1. AlCuGeSe<sub>4</sub> [I-4], ion: Cu, by: vacancy, directions: 1: a search for hops corrected in HSE06 (with a learned potential, which alone relaxed some or all structures) E<sub>m</sub>(V_Cu) along the lowest-barrier path (HSE06) 1.03 eV